amorphous InGaZnO4, nearest metal to an H on metal at interstitial H (charge -1)
functional: r2SCAN ΔSCF
remark: not checked against measurements; a learned potential made the glass; some sites aren't minima in HSE06; some sites include a lasting rearrangement of the glass; most sites probably have a lower form
1-standard-deviation spread of the Ga 2p XPS chemical shift over the 17 sites at which that atom is gallium: 0.24 eV